Relaxed structures from a DFT study of In on S's site in free-standing monolayer 1T-SnS2

They can include metastable forms and reference structures, such as a clean host or a free molecule. Learned potentials proposed many of the starting structures, and made any amorphous part.

A slab (InS71Sn36, charge -2, net moment 1 μB), relaxed in rev-vdW-DF2:
108
Lattice="22.0974 0 0 -11.0487 19.1369 0 0 0 19" pbc="T T F"
S 1.966 1.075 7.278
S 3.887 4.378 7.323
S 19.979 0.984 7.425
S 0.02 4.327 7.406
S 5.548 1.061 7.509
S 7.426 4.282 7.535
S 1.847 7.477 7.527
S 5.573 7.485 7.544
S 9.221 1.058 7.587
S 12.876 1.058 7.643
S 11.09 4.262 7.624
S -1.871 7.429 7.585
S 12.917 7.426 7.642
S 9.242 7.461 7.601
S -3.693 10.631 7.595
S -0.006 10.648 7.571
S 11.049 10.65 7.63
S 14.743 10.628 7.618
S 3.686 10.655 7.593
S 7.392 10.663 7.622
S -5.524 13.806 7.587
S -1.848 13.818 7.591
S 1.837 13.811 7.607
S 5.509 13.817 7.642
S 12.875 13.831 7.633
S -7.386 16.986 7.558
S -3.674 17 7.562
S -0.014 17.016 7.604
S 3.664 17.004 7.64
S 11.035 16.97 7.614
S 16.514 1.056 7.68
S 14.76 4.247 7.688
S 16.592 7.401 7.664
S 9.206 13.834 7.662
S 7.318 16.982 7.677
S 18.493 4.189 7.793
Sn 1.999 3.315 8.524
Sn -0.082 0.165 8.702
Sn 3.665 0.002 8.976
Sn 5.566 3.198 8.956
Sn -0.008 6.353 9.011
Sn 3.702 6.43 8.974
Sn 7.387 6.394 9.044
Sn 1.839 9.574 9.045
Sn -3.682 19.134 9.035
Sn 18.381 0 9.144
Sn 9.22 3.195 9.08
Sn 12.895 3.184 9.139
Sn 11.067 6.384 9.11
Sn -1.835 9.55 9.071
Sn -5.512 9.556 9.102
Sn 5.535 9.585 9.085
Sn 9.22 9.58 9.107
Sn 12.9 9.569 9.116
Sn -7.362 12.761 9.091
Sn -3.688 12.752 9.076
Sn -0.007 12.752 9.075
Sn 3.675 12.757 9.103
Sn 7.361 12.767 9.134
Sn 11.05 12.771 9.128
Sn -1.852 15.946 9.072
Sn 1.828 15.943 9.102
Sn -9.219 15.973 9.123
Sn -5.533 15.955 9.064
Sn -0.009 19.135 9.101
Sn 16.589 3.163 9.216
Sn -3.647 6.341 9.177
Sn 14.755 6.367 9.159
Sn 5.502 15.94 9.151
Sn 9.185 15.968 9.172
Sn 3.662 19.128 9.151
Sn -1.753 3.08 9.333
S 3.545 2.197 10.324
S 1.878 5.208 10.36
S 7.306 2.143 10.52
S 5.507 5.305 10.46
S 0.05 8.487 10.52
S 3.68 8.468 10.533
S -5.521 18.136 10.502
S 11.014 2.118 10.598
S 9.192 5.336 10.565
S 12.875 5.326 10.622
S -3.686 8.523 10.589
S 7.376 8.486 10.567
S 11.04 8.501 10.598
S 14.744 8.514 10.612
S -5.516 11.7 10.574
S -1.841 11.697 10.56
S 1.835 11.683 10.562
S 5.507 11.682 10.6
S 9.214 11.684 10.61
S 12.9 11.707 10.598
S 7.342 14.836 10.64
S -7.36 14.867 10.567
S -3.682 14.884 10.558
S -0.031 14.87 10.571
S 3.654 14.852 10.609
S 11.062 14.888 10.622
S -8.969 18.008 10.641
S 5.469 18.046 10.63
S -1.862 18.08 10.557
S 1.796 18.069 10.608
S 14.664 2.123 10.653
S 16.571 5.329 10.674
S -1.763 5.508 10.671
S 9.024 17.988 10.723
S 18.253 2 10.751
In 0.029 0.607 11.722
